With DFT (PBEsol), we obtain for K9Te3H2F [P-3m1, No. 164] a directional harmonic mean hole mass ⟨1/mh*⟩⁻¹ of 0.895 m₀ and a mixing enthalpy with respect to Pm-3m K3TeF and Pm-3m K3TeH of 0.004 meV atom⁻¹. With DFT (PBEsol), we obtain for the fcc Ru (110) surface (9.3 Å slab) a mean nearest-neighbor separation of 2.559 angstrom, a distance between the top and bottom atomic planes of the slab of 7.723 angstrom and a minimum atomic pair distance r_min of 2.524 angstrom. With PET-OMat-S+D3(BJ) (machine-learned potential), we obtain for a 2D sheet of BiSbSTe2 [R3m, No. 160] (2-layer stack) a cleavage energy of 0.4 J m-2. With CHGNet 0.3.0 (machine-learned potential), we obtain for a (010)-oriented surface of Co-Al compound CoAl [C2/m, No. 12] (3.9 Å slab) a γ_surf of 1.7 J m-2. With SevenNet-0 (machine-learned potential), we obtain for a neutral Si antisite on the Pb site in PbSiO3 [Pm-3m, No. 221] (pure-element reservoirs, 40-atom supercell) an E_f of 2.2 eV. Calculations on a 2D sheet of WSTe [P-3m1, No. 164] (3-layer stack) with rev-vdW-DF2 (remark: doubtful) yield an ionization potential of 3.9 eV. Calculations on the C54 TiSi2 (010) surface [Fddd, No. 70] (6.2 Å slab) with AM05 yield a density of states within about 0.2 eV of the Fermi energy of 0.631 states/eV per atom. Calculations on an In dopant on a Ga site (next to 4 As) in Ga3Al2P3As2 [Cm, No. 8] (1 of 9 replaced) with DFT-LDA yield a substitution energy E_sub of 0.5 eV.